compound & symmetry & functional & fractional change in magnetic moment per fractional change in volume & K [GPa] \\
\hline
Al$_{3}$VHf$_{2}$ & R-3m, no. 166 & r2SCAN meta-GGA & 1.23 & 128 \\
La2Ta2O5Se2 & I4/mmm & r2SCAN meta-GGA & 1.35 & 103 \\
MnHfSi & P-62m, no. 189 & r2SCAN meta-GGA & 1.12 & 140 \\
CuTiTe2 & P21/m & r2SCAN meta-GGA & 0.42 & 53.1 \\
HfMg$_{4}$Y$_{5}$ & P4/mmm, no. 123 & r2SCAN meta-GGA & -0.18 & 46.6 \\
FeVTa & Imma, no. 74 & r2SCAN meta-GGA & 3.14 & 197 \\
RhMn$_{2}$V$_{3}$ & P4/mmm, no. 123 & r2SCAN meta-GGA & 1.95 & 114 \\
CuMn$_{2}$P$_{3}$O$_{12}$ & P-1, no. 2 & r²SCAN+U & 0.11 & 76.6 \\
Au$_{3}$Hf$_{5}$ & P4/mmm, no. 123 & r2SCAN meta-GGA & 0.71 & 145 \\
Mn$_{2}$LaSi$_{2}$ & I4/mmm, no. 139 & r2SCAN meta-GGA & 0.69 & 86.6 \\
Sc4CoGa & C2/c & r2SCAN meta-GGA & 1.37 & 61.6 \\
InPdEu & P-62m, no. 189 & r2SCAN meta-GGA & 0.04 & 67.7 \\